Calculations on a (10-10)-oriented Co2NiSi6 surface (space group P-3m1, no. 164) (6.5 Å film) with LDA yield a DOS within ~0.2 eV of E_F of 0.495 states/eV per atom.